{"compound": "Ni₂ZnGa intermetallic", "system": "(110)-oriented slab, thickness ≈ 8 Å", "method": "LDA", "average DOS within approximately ±0.2 eV of the Fermi level [states/eV per atom]": 0.505}